We ran GFN1-xTB (tight binding) on SnSi5C6 in P-4m2 and found that its volume is 11.6 Å³ per atom.
We ran r²SCAN on Ta3NbW2Ag2 in Pmm2 (at 6 GPa) and found that its calculated band gap is 0.00 eV.
We ran GW (G0W0@PBEsol) on Rb3NbO4 in I-42m (biaxial ε_∥ = +4.5%, (100) plane) and found that its calculated smallest direct gap is 4.936 eV.
When VBSe in R-3m (in the NbBSe lattice) is calculated with MS-B86bl, the density of states within about 0.2 eV of the Fermi level is 0.314 states/eV per atom.